Computed values

orthorhombic Ni1 O1 Zr3 (Cmcm), ε_biax = -2% in the (001) plane; r2SCAN; calculated band gap: 0.00 eV
monoclinic C2H4N2S2 (P2_1/c), P = 3 GPa; DD-r2SCANH; calculated band gap: 3.89 eV